DFT results

[DFT-r2SCAN] NiAl (Pm-3m), dissolved Mg, rich limits set by the pure elements or spontaneous vacancies, ignoring other compounds (remark: this method missed its lab check; this route is in doubt): activation energy for Ni-vacancy-mediated diffusion at equilibrium under Ni-rich conditions, referenced to the most stable site = 6.23 eV, equilibrium Ea for Al-vacancy-assisted diffusion from the ground-state site, Ni-rich = 3.00 eV, equilibrium Ea for Ni-vacancy-assisted diffusion from the ground-state site, Al-rich = 3.06 eV, activation energy for Al-vacancy-mediated diffusion at equilibrium under Al-rich conditions, referenced to the most stable site = 4.05 eV
[PBE0-D3(BJ)//ωB97X-D3(BJ)] electron-impact production of H⁺ from gaseous MoH with neutral Mo and 2 free electrons in the final state (remark: not checked against measurements): thermodynamic threshold (T = 0 K) = 15.90 eV
[PBEsol ΔSCF on r²SCAN+rVV10 geometries] unpassivated silicon (100) in the p(2×2) tilted-dimer structure, C atom (bonded to O and Mo; C-O 1.14 Å, C-Mo 2.11 Å; one of 2 alike) of intact adsorbed Mo(CO)6, coverage 0.85 per nm² (remark: not checked against measurements; at best metastable, as a reacted form is lower; less sure, as electrons probably drifted into a level that the hole pulls down): core-level C 1s binding-energy shift (relative to C bonded to O and Mo in gaseous hexacarbonylmolybdenum) = -1.09 eV
[r²SCAN on r²SCAN+rVV10 geometries] clean Ir(111) surface, C atom (bonded to 3 C and Ru; one of 2 alike) of intact adsorbed Ru(EtCp)2, coverage 0.98 per nm² (remark: partly dissociated, with a bond stretched by over 18%; at best metastable, as a reacted form is lower; the hole is probably overscreened in this small cell; a charge-transfer final state, so the main line may lie higher): Bader charge of C with the core hole (hole charge included) = -1.20 e, Bader electrons gained by the adsorbate upon core-hole creation (overestimates the charge transfer) = 0.59
[CCSD(T)//ωB97X-D3(BJ)] gas-phase dissociative ionization e⁻ + AsH2(NEt2) → AsH2 + NEt2⁺ (rearranged) + 2 e⁻ (remark: not checked against measurements): thermodynamic threshold (T = 0 K) = 7.36 eV
[B2GP-PLYP-D3(BJ)//ωB97X-D3(BJ)] gaseous HfCp(OMe)2, name: (cyclopentadienyl)dimethoxohafnium (remark: not checked against measurements; more diffuse functions might bind the anion more; the ion is at best metastable): adiabatic electron affinity (AEA) = 0.11 eV, vertical photodetachment energy of the anion = 0.16 eV
[LC-ωPBE-D3(BJ)/SMD//B3LYP-D4] Si–O bond-breaking reaction of water with Si(OSiH3)2F-OSiH3 (a cluster mimicking SiO2) promoted by aqueous ethane-1,2-diamine, 3 further explicit waters, etchant at 1 mol/L, associative path (remark: this method missed its lab check): overall free-energy barrier ΔG‡ (25 °C, largest climb from the reactants or any earlier minimum) = 42.6 kJ/mol, log10 of the Eyring rate constant per bond (s⁻¹) at 25 °C and 1 M etchant = 5.3
[DFT-HSE06] bixbyite In2O3, Co_i diffusion, path: the lowest for long-range travel, charge +2 (remark: a rival form or path lies close; the supercell may bias an open shell's anisotropy; not checked against measurements): dE_m/dε for in-plane biaxial strain, (001) plane (ε > 0 in tension, min. over orientations) = -106 meV/%, dE_m/dε for in-plane biaxial strain, (001) plane (ε > 0 in tension, max. over orientations) = -33 meV/%, minimum strain derivative of the migration barrier over orientations, uniaxial stress along [110] (tensile strain positive) = -82 meV/%, maximum strain derivative of the migration barrier over orientations, uniaxial stress along [110] (tensile strain positive) = 46 meV/%